First-principles data

[PET-OMat-S (machine-learned potential)] ordered In0.5Al0.5Se (Pnma): E_form = -0.63 eV atom⁻¹
[DFT (PBEsol)] Pt6 Sc4 Ti1 V1 (C2/m) (remark: without LO-TO splitting): highest-frequency Γ mode without LO–TO splitting = 293 cm⁻¹
[HSE06 hybrid DFT] Au2 Cl1 Cs3 H1 Rb1 (Pm): mean Cs–neighbor distance (6 nearest neighbors) = 3.547 Å, mean Rb–neighbor distance (6 nearest neighbors) = 3.472 Å
[PET-OMAD-S+D3(BJ) (machine-learned potential)] berndtite (SnS2) (P-3m1), sheared by +2.25% between the [0001] and [11-20] axes (remark: doubtful: it relaxed to a cell whose proportions differ from the given one's by over 8%): lowest ω_opt(Γ) (< 0 if imaginary) = 207.7 cm⁻¹
[DFT-LDA] Al2 As5 B4 P1 (Cm) (remark: doubtful: it includes the strain energy of another functional's geometry): alloy formation enthalpy from the P3m1 parent compounds AlB2As3 and AlB2P3 = 11.53 meV/atom
[r²SCAN+D3(BJ)] Pt2 Se7 Te1 Zr2 (P3m1), +1.5% axial strain in the [1-100] direction: volume per atom = 24.0 Å³ per atom
[HSE06 hybrid DFT] InAl4Sb4P (Cm): unit-cell edge length a = 14.26 Å, lattice parameter b = 4.310 Å, c lattice constant = 10.57 Å, mass density = 4.354 g/cm³, nearest-neighbor distance averaged over all atoms = 2.574 Å, interaxial angle β in the conventional cell = 119.5 °
[HSE06 hybrid DFT] La1 S3 Te1 Tl2 Y1 (Pm): calculated E_gap = 2.07 eV
[DFT (PBEsol)] Zn2SiO4 (I-42m): lowest ω_opt(Γ) (< 0 if imaginary) = 138.2 cm⁻¹, direction-averaged optical dielectric constant = 3.288, isotropic average of the lattice thermal conductivity tensor at 300 K = 18.36 W/m·K, lattice contribution to the thermal conductivity normal to the c axis at 300 K = 15.97 W/m·K, c-axis lattice thermal conductivity at 300 K = 23.15 W/m·K, average lattice thermal conductivity of the isotopically pure crystal at 300 K = 19.18 W/m·K
[DFT (PBEsol)] Cu1 Ir1 (R-3m): Debye temperature derived from elastic moduli = 367.7 K
[DFT (PBEsol)] Co1 Pt1 Zn1 Zr1 (F-43m): incompressibility = 177 GPa
[r²SCAN+SOC] Cu1 Mn1 (P4/mmm): net magnetic moment μ = 0.00 Bohr magnetons per atom
[r2SCAN meta-GGA] Cu1 Fr1 Li1 Po2 (I-4m2): unit-cell edge length a = 4.429 Å, c lattice constant = 16.80 Å, mass density = 7.170 g/cm³, nearest-neighbor distance averaged over all atoms = 3.014 Å
[HSE06 hybrid DFT] MnNiSi4 (P4/mmm): volume per atom = 12.7 Å³ per atom
[B3PW91] Al2 Cu2 S3 Se1 (C2): volume per atom = 19.5 Å³ per atom
[WC] Ag2 Ga2 Se3 Te1 (C2), with the lattice vectors of Ag2Al2TeSe3: calculated direct band gap = 0.251 eV
[SG4] Ge1 Ni2 Pd1 Pt1 Si1 (P4mm), -0.8% axial strain in the [110] direction: volume per atom = 12.8 Å³ per atom
[r²SCAN+SOC] InAl2NAs2 (Imm2), -1.5% biaxial strain in the (100) plane: calculated direct band gap = 0.684 eV
[HSE12] CsOsF6 (R-3m): calculated E_gap = 4.41 eV
[r2SCAN meta-GGA] Cs2 F6 K1 Na3 (C2): average K-site bond length (5 nearest neighbors) = 2.498 Å
[DFT (PBEsol)] Au3 Pd1 Sc2 (P4mm): second-order elastic constant C33 = 247.4 GPa, second-order elastic constant C44 = 59.93 GPa, Poisson's ratio (Voigt–Reuss–Hill average) = 0.331
[rVV10] GePTe3 (R-3), +3% biaxial strain in the (0001) plane, other dimensions held (remark: without LO-TO splitting): highest-frequency Γ mode without LO–TO splitting = 262 cm⁻¹
[optB88-vdW] Ba2 Mn1 O2 Sb2 Zn2 (I4/mmm): N(E) within ~0.2 eV of E_F = 0.207 states/eV per atom, spin polarization near the Fermi level = -59.23 %, highest spin magnetic moment among all atomic sites = 4.237 μ_B
[DFT (PBEsol)] Cd2 Mg1 S1 Te2 (Imm2): lowest ω_opt(Γ) (< 0 if imaginary) = 33.02 cm⁻¹, isotropic average of the lattice thermal conductivity tensor at 300 K = 3.945 W/m·K, average lattice thermal conductivity of the isotopically pure crystal at 300 K = 4.006 W/m·K